Computed values

Calculations on rhombohedral CaLa2RhS6 (space group R-3, #148) with r²SCAN yield a computed bandgap of 0.00 eV. With BEEF-vdW, we obtain for the (110) tetragonal NbRuCu surface (space group I4mm, #107) (11.4 Å slab) a computed bandgap of 0.00 eV. With HSE03+SOC, we obtain for the (010) surface of Cs2PbZn2S4 (space group C2/m) (4.0 Å film) a computed bandgap of 2.71 eV. Calculations on the (110) cubic V2MoMn surface (space group F-43m, #216) (8.3 Å slab) with r²SCAN yield a computed bandgap of 0.00 eV.